- reaction SiH4* → SiH3* + H* on Ru/Si-terminated CsCl-type RuSi(110): RPBE//rev-vdW-DF2 (remark: not checked against measurements) surface reaction energy ΔE, each adsorbate in its own cell 0.03 eV
- elementary step *AlI + *H → *Al + *HI on the Al-terminated (110) surface of Al3Ti: optB88-vdW//rev-vdW-DF2 (remark: this method puts whole depositions too far uphill) surface reaction energy ΔE, each adsorbate in its own cell 1.59 eV
- amorphous SiO2 with 1.4 free OH per nm², ligand transfer O* + Hhfac → O-H* + hfac*, which hands hfac to a top Si atom (originally bonded to 4 O), 1.45 nm² slab cell: ωB97M-V//r2SCAN+rVV10 (remark: not checked against measurements; one patch of a glass that a learned potential made; other bonds change too; the site is in a strained three-membered ring; the surface is metastable, as it has a lower form) reaction energy relative to the separated reactants -1.46 eV
- the reaction H2O* + O* → 2 OH* on Al-terminated RuAl(100): r2SCAN+rVV10//rev-vdW-DF2 (remark: not checked against measurements) surface reaction energy ΔE, each adsorbate in its own cell -1.04 eV
- surface decomposition of SiCl2OH* to SiClOH* + Cl* on the Si termination of tetragonal-phase MoSi2(112): optB88-vdW//rev-vdW-DF2 (remark: not checked against measurements) surface reaction energy ΔE, each adsorbate in its own cell -0.27 eV
- reaction cyclo[CCCCHCHCH]* → CCHCHCHCC* on Si-terminated tetragonal WSi2(112): RPBE//rev-vdW-DF2 (remark: not checked against measurements) surface reaction energy ΔE, each adsorbate in its own cell 1.15 eV
- H-terminated Si0.5Ge0.5(100)-(2×1) surface with one H per dimer atom, etch step (*Si)GeH3 + H(g) → *Si• + GeH4(g) (H• breaking the last Ge-Si back bond, from the Ge side; once the site has reacted with 2 H2), four-coordinate germanium site, initial bond distances 1.53, 1.53 and 1.54 Å to hydrogen and 2.39 Å to silicon, 1.22 nm² cell: HSE06-D3(BJ)//r2SCAN+rVV10 with a CCSD(T) cluster correction (remark: not checked against measurements; one random arrangement of the alloy) reaction energy from the separated reactants to the adsorbed products, before desorption -1.41 eV
- Mo(110) with 0.9×10¹⁴ O/cm² on its terrace, etch step *MoO2 + *O → MoO3(g) (the Mo is an adatom, and takes O from the terrace), 1.12 nm² slab cell: RPBE//r2SCAN+rVV10 (remark: not checked against measurements; its electronic state is in doubt) overall reaction energy to the desorbed products 5.08 eV, reaction energy with the products still adsorbed 0.86 eV, desorption energy of the volatile product 4.22 eV
- Si3N4 (amorphous), reaction Si-N + HCl → Si-Cl + H-N of one molecule with one Si-N bond, attack on the Si of one SiN4 unit, at a 1.66 Å bond selected for a low-lying product, leaving N shared by 3 Si at 113° and 121° to that bond: r2SCAN+rVV10 (remark: this method missed its lab check on reaction energies; a learned potential made the glass; other bonds change too; the molecule splits at another bond first; the attacked bond doesn't fully break) net reaction energy E_rxn (reference: molecule in vacuum and empty glass matrix, negative values favorable) -0.13 eV
- the reaction cyclo[C(CC)CHCHC(CH)CHCH]* + O* → cyclo[C(C)CHCHC(CC)CHCH]* + OH* on Ru(0001): optB88-vdW//rev-vdW-DF2 (remark: not checked against measurements) surface reaction energy ΔE, each adsorbate in its own cell 0.56 eV
- N(CH3)2(ads) → CH3NCH2(ads) + H(ads) on TiN(100) with mixed N/Ti termination: r2SCAN+rVV10//rev-vdW-DF2 (remark: not checked against measurements) surface reaction energy ΔE, each adsorbate in its own cell 1.10 eV
- reaction Al(N(CH3)2)(dmap)* → Al(N(CH3)2)* + dmap* on Al-terminated θ-CuAl2(001), dmap: 1-dimethylamino-2-propoxide: rev-vdW-DF2 (remark: this method puts whole depositions too far uphill) surface reaction energy ΔE, each adsorbate in its own cell 0.08 eV